compound, symmetry, system, method, remark, result
MnIr₂(001) surface, "Cm, #8", terminated by Ir over Ir and Ir, DFT (r2SCAN), -, work function φ 5.57 eV
diamond-cubic silicon, -, "vacancy-assisted diffusion of substitutional As on Si sites, neutral charge state, unpaired electrons: 1", DFT (r2SCAN), this method missed its lab check, barrier to long-range migration in 3D 1.13 eV
orthorhombic strontium stannate, "Pnma, #62", native Sn interstitial, DD-RSH-CAM, further charges may be stable, (4+/2+) defect level above the top of the valence band 3.16 eV; (4+/2+) defect level below the bottom of the conduction band 1.69 eV; (2+/+) defect level above the top of the valence band 4.77 eV; (2+/+) defect level below the bottom of the conduction band 0.08 eV; (+/0) defect level above the top of the valence band 4.83 eV; donor ionization energy (+/0) 0.02 eV
lanthanum hypophosphite (La(H₂PO₂)₃), "P-1, #2", "(001) facet, terminated by O over H₂P and H", DFT (r2SCAN), -, E_SS − E_V (filled surface states) 0.52 eV; directionally averaged tensile surface stress 0.1 N/m
Zn₃BeO₄(100) surface, "Pmn2₁, #31", "terminated by ZnBeO₂ over O, from the bulk band edges", DFT (r2SCAN), -, electron affinity 4.48 eV
ordered AgGa₀.₅Al₀.₅Te₂, "I-4, #82", "Si at the Al position, growth conditions most conducive to defect formation", r²SCAN+rVV10 with HSE06 band edges, further charges may be stable, formation energy ΔE_f with the Fermi level at the center of the bandgap 0.70 eV
MgP4, P21/c, "S on P's site, site 4e at 0.25 0.21 0.75", r²SCAN with HSE06 band edges, -, zero-phonon energy for hole capture at a centre of charge 0 1.03 eV; Franck–Condon shift for hole capture at charge 0 0.58 eV; average vibrational quantum for hole capture by a center of charge 0 25 meV; lower limit on the Huang–Rhys factor for hole capture by a center of charge 0 23.6; classical barrier ΔE_b for non-radiative hole capture in the 0 charge state 0.09 eV; peak photon energy emitted if hole capture by the 0 charge state is radiative 0.45 eV
Mg₂CdTe₃, "Cc, #9", Te antisite on the Cd site, hybrid DFT (HSE06), further charges may be stable, (2+/+) defect level above the top of the valence band 0.34 eV; (2+/+) defect level below the bottom of the conduction band 2.37 eV; (+/0) defect level above the top of the valence band 0.71 eV; donor ionization energy (+/0) 2.00 eV; (0/2−) defect level above the top of the valence band 1.87 eV; (0/2−) defect level below the bottom of the conduction band 0.84 eV